DFT results

Task: estimate the HSE06 result for Zr₆RhSb₂ in P31m, trigonal.
Answer: near-Fermi-level density of states (DOS, window half-width ≈ 0.4 eV) 0.563 states/eV per atom